PBEsol on HSE06 geometries predicts that a lanthanum vacancy in A-type La2O3 (charge 0, spin 1/2, about C1 symmetry, nucleus: La with 7 O at 2.27 to 2.93 Å, 4.74 Å from the atom with the most spin) (remark: a lower, rearranged state exists; the state is in doubt; the isotropic part lacks core polarization) has an isotropic HFCC for lanthanum-139 of 5.14 MHz and a ¹³⁹La dipolar hyperfine term A_dip (A∥ = A_iso + 2A_dip) of 1.65 MHz.